Calculated properties

Compound & Space group & Case & Theory & Result \\
\hline
MoReS$_{2}$Te$_{2}$ & Imm2 & - & TPSS & DOS within ~0.4 eV of E$_{F}$ 0.420 states/eV per atom \\
TaVC2 & R-3m & (11-20) surface, 4.6 Å film & BLYP & E$_{vac}$ − E$_{F}$ 3.60 eV \\